Calculated properties

We ran HSE06 on substitutional nitrogen (N_O) with additional hydrogen near the a-HfO2/a-In2O3 heterointerface (2.3 Å into the amorphous In2O3 from interface 1) (remark: one site in one model; includes a wider rearrangement of the stack; the passivant doesn't stay bonded at the defect; its depth differs with its charge; not checked against measurements) and found that its E_reaction (passivation, H2 reservoir) at EF = E_midgap of amorphous In2O3, negative for exothermic is -2.46 eV.
We ran harmonic transition-state theory on rev-vdW-DF2 on the reaction MoH2Cp2* → MoH2(cyclo[CCHCHCHCH])(Cp)* + H* on Mo(110) (remark: this method missed its lab check on barriers; an adsorbate's ring lies on the surface, and has nearly left its metal; it probably has a faster way to split) and found that its log10 of the forward rate constant in s⁻¹ at 200 °C is 4.4, its log10 of the forward rate constant in s⁻¹ at 300 °C is 6.0, its log10 of the forward rate constant in s⁻¹ at 400 °C is 7.0 and its log10 kb (s⁻¹ per site, unit coverages) at 300 °C is -1.0.
We ran HSE06 ΔSCF on r²SCAN+rVV10 geometries on an O atom (in C2H5O; bonded to C, and to Si of the surface) of reacted EtOH (split into C2H5O (on Si) and H (on C)) on clean 4H-SiC (11-20) (coverage 0.93 per nm²) (remark: not checked against measurements; other products may be lower) and found that its O 1s core-level shift relative to O bonded to H and C in gaseous EtOH is -2.33 eV.
We ran HSE06 on amorphous gallium zinc oxide (1:2 Ga:Zn) with one O replaced by Cl (at an O site originally bonded to Ga at 1.85 Å, Zn at 1.97 Å, Zn at 2.02 Å, Zn at 2.12 Å) (remark: a learned potential made the glass; not checked against measurements; one site in one model) and found that its Fermi level, counted upwards from the conduction band minimum, at which the ion takes two electrons and parts into a neutral O vacancy and a distant ion (charge +1) is -0.08 eV.
When the reaction Te (adatom) + As (top layer) → Te (top layer) + As (adatom) (incorporation of an adatom) on clean AlAs(110) (1.36 nm² cell) is calculated with r²SCAN+rVV10, the mean length of the Te atom's bonds to the host (as an adatom) is 2.87 Å and the mean length of the Te atom's bonds to the host (in the top layer) is 2.76 Å.
When the (223) facet of TiN (Fm-3m) (unreconstructed, vicinal to Ti-ended (111), lowest-energy edge termination in PBEsol at midway chemical potentials, whose least coordinated atom is N with 3 neighbours, with 1.3 more N atoms per period than the crystal and its terraces would have) is calculated with r²SCAN+rVV10 on rescaled PBEsol geometries (remark: not checked against measurements; a single point with large forces left, so relaxing it would change the energy; run without spin, though a magnetic state lies lower), the specific surface energy (chemical potentials midway between the pure elements' limits) is 3.8 J/m2.
We ran r²SCAN ΔSCF on r²SCAN+rVV10 geometries on a C atom (in C7H11NTi; bonded to 3 H and N; one of 2 alike) of the adsorbed product of the step O-H* + O-Ti(C5H5)(NMe2)2* → (O)2Ti(C5H5)(NMe2)* + HNMe2 (earlier: TiCp(NMe2)3 binds at O-H and loses NMe2 as HNMe2) on hydroxylated (001) face of anatase-phase TiO2 bearing 4.7 terminal OH groups per square nanometer (coverage 0.78 per nm²) (remark: not checked against measurements; the real surface's full reconstruction is left out; the product may have lower forms) and found that its core-level C 1s binding-energy shift (relative to C bonded to 3 H and N in gaseous TiCp(NMe2)3) is -0.07 eV, its initial-state part of the C 1s shift (relative to C bonded to 3 H and N in gaseous TiCp(NMe2)3) is 0.88 eV and its final-state (screening) part of the C 1s shift (relative to C bonded to 3 H and N in gaseous TiCp(NMe2)3) is -0.95 eV.
We ran r2SCAN on cleavage on the (211) plane of Rh (Fm-3m) (cut between atomic planes 0.78 Å apart) (remark: r2SCAN probably overstates the clean faces' magnetism) and found that its cleavage stress σ at an opening of 0.15 Å (unrelaxed) is 20.0 GPa, its cleavage stress σ at an opening of 0.3 Å (unrelaxed) is 29.8 GPa, its cleavage stress σ at an opening of 0.45 Å (unrelaxed) is 33.0 GPa, its cleavage stress σ at an opening of 0.51 Å (unrelaxed) is 33.3 GPa, its cleavage stress σ at an opening of 0.6 Å (unrelaxed) is 32.8 GPa and its cleavage stress σ at an opening of 0.8 Å (unrelaxed) is 30.3 GPa.
When the C–Zn complex (C_Al–Zn_Al) in alpha-Al2O3 (charge -1, spin 1/2, about C1 symmetry, nucleus: Zn with 6 O at 1.92 to 2.20 Å, part of the defect, 2.84 Å from the atom with the most spin) is calculated with HSE06, the CQ(⁶⁷Zn) is 17.6 MHz, the EFG asymmetry parameter η is 0.67 and the ∫(ρ↑ − ρ↓) dV over the atom's Voronoi cell is 0.001 electrons.
We ran optB88-vdW on rev-vdW-DF2 geometries on an ordered monolayer of the phosphonic acid C7H9O3P (R-PO(OH)2 → RPO3H* + ½ H2, R = benzyl) on bare Pt(111) (3.75 molecules per nm², 1 per cell) (remark: not checked against measurements; includes a rearrangement of the surface) and found that its per-molecule reaction energy ΔEr (from the uncoated surface and gaseous reactant, ΔEr < 0 favorable) is -1.51 eV.
We ran r2SCAN on a Zn atom (bonded to 4 O; 3.94 Å from the defect) at an O vacancy (charge 0; the missing O was bonded to 4 Zn; nearest metals Zn at 1.2 Å, Zn at 1.5 Å, Zn at 2.6 Å, Zn at 3.0 Å and Zn at 3.0 Å) in amorphous InZnO_x (In/Zn = 1/3) (remark: not checked against measurements; a learned potential made the glass; it may ionize in a larger cell; includes a lasting rearrangement of the glass; with the core hole its sign may differ) and found that its initial-state Zn 1s binding energy relative to the average for zinc in the defect-free film is -0.22 eV and its Zn 1s BE shift (initial state only, same atom, defective minus pristine) is 0.19 eV.
We ran r2SCAN on the recoil ejection of SiHCl2 from the surface of H/Si(110) (initially one H atop each surface Si) with 4.8 × 10¹⁴ cm⁻² of added HCl (kick along the outward normal to the group SiHCl2 as a whole, which has 1 Si-Si bond to the surface and whose Si lies 1.91 Å below the highest atom, 1.25 nm² cell at 0 K) (remark: Bader's method divides the host's own bonds unreliably) and found that its Bader partial charge on the recoil silicon atom before it is kicked is 1.90 e and its mean Bader charge on the bonded Si neighbors before the kick is 0.81 e.